Calculated properties

At the SOGGA level, Sc₂CoO [R3̄m, No. 166] (uniaxially strained by -3% along [0001]) shows a N(E) within ~0.2 eV of EF of 0.647 states/eV per atom, a mean Fermi velocity ⟨vF⟩ of 3.380 10⁵ m/s, an E_strain of 7.621 meV atom⁻¹ and a uniaxial normal stress (compression negative) of -6.325 GPa.